Simulation summary

Formula & Case & Theory & EA [eV] \\
\hline
BiSbSe$_{2}$Te & 2D sheet & DFT-PBE & 4.81 \\